Calculated properties

harmonic transition-state theory on r2SCAN+rVV10//rev-vdW-DF2 run on C–O bond scission in CO* to give C* and O* on Mo(110) at a precoverage of 10.7 F/nm², 1.12 nm² cell (remark: the same calculation in rev-vdW-DF2 missed its lab check on clean surfaces' barriers; the layer rearranges into a higher form than its reference, and a lower one may exist; the layer has a lower arrangement that the search missed) finished: log10 of the forward rate coefficient in s⁻¹ at 200 °C = 0.8, log10 of the forward rate coefficient in s⁻¹ at 300 °C = 2.7, log10 of the forward rate coefficient in s⁻¹ at 400 °C = 4.0